DFT results

formula & symmetry & functional & formation energy [eV/atom] \\
\hline
Cd3Mn5O8 & I-43m & r2SCAN+U & -1.68 \\
Cd4GeTe2Se4 & Cc & HSE06+D3 & -0.53 \\
RuIr2O7 & P21/c & r2SCAN+rVV10 & -0.95 \\
CoRhGe & Pnma & r2SCAN & -0.24 \\
Au3SbSe4 & P-1 & r2SCAN+rVV10 & -0.09 \\
Mn4AlW2SiO12 & P-1 & r2SCAN+U & -2.30 \\
Ni2CuC2 & P-3m1 & r2SCAN & 0.15 \\
GaRhSb2O8 & Imm2 & r2SCANh & -1.57 \\